Calculated properties

the Ag-Zn compound Ag3Zn [Pm-3m, #221] was studied in PBEsol (remark: doubtful), where its density of states within about 0.2 eV of the Fermi energy equals 0.266 states/eV per atom. ZrSiC2 [R3m, #160] was studied in PBE+rVV10L, where its hole eff. mass (directional harmonic avg.) equals 0.780 mₑ. The (111) surface of L12 Pb3La (5.7 Å slab) was studied in PBE, where its E_vac − EF equals 3.41 eV. Within PBEsol, a titanium atom occupying a vanadium lattice site (Ti_V) (5-fold site) in AlVC2 (aluminum vanadium carbide) [P3m1, #156] (+2% biaxial strain in the (0001) plane (indexed on the ordered cell), 1 in 8) is found to have an energy of substitution of -0.54 eV. Within r2SCAN, WMoSi4 [P21/m] is found to have a heat of formation of -0.38 eV/atom. A (111) slab of Fe (elemental iron) (ca. 12 Å thick) was studied in PBE, where its density of states within about 0.2 eV of the Fermi energy equals 1.209 states/eV per atom, its spin polarisation in the vicinity of the Fermi level equals 20.48 % and its maximum local spin moment equals 2.672 μ_B. Within r2SCAN, a mercury atom occupying an aluminum lattice site (HgAl) in AlGa2PAs2 [I-4m2, #119] (on 1 of 5 sublattice sites) (remark: doubtful: it includes the strain energy of another functional's geometry) is found to have an energy of substitution of 2.41 eV. Within PBEsol, the (110) surface of ZrTaC2 [P4/mmm] (6.9 Å film) is found to have an E_vac − EF of 3.23 eV.